DFT results

DFT-LDA gives cubic PdAu7 [No. 225] a density of states within about 0.2 eV of the Fermi level of 0.313 states/eV per atom. DFT (r2SCAN) predicts that SrYPt2 [Amm2] (on the lattice of CaYPt2) has a density of states within about 0.2 eV of the Fermi level of 0.443 states/eV per atom, a mean Fermi velocity of 5.149 10⁵ m/s, a Drude plasma energy (mean over directions) of 4.109 eV and a resistivity times mean free path, ρλ (mean over directions) of 18.16 10⁻¹⁶ Ω m². DFT (PBEsol) gives cubic ordered InAs0.25P0.75 [No. 221] (+2% uniaxial strain along [110], other dimensions held) a density of states within about 0.2 eV of the Fermi level of 0.580 states/eV per atom, an energy relative to the unstrained cell of 3.149 meV/atom and a uniaxial stress, positive in tension of 2.356 GPa. DFT (PBEsol) predicts that hexagonal Zr3ZnPtNiAl3 [No. 174] (remark: doubtful: the average over energy may be far from the value at the Fermi level itself, and can even change the other way) has a density of states within about 0.2 eV of the Fermi level of 0.422 states/eV per atom.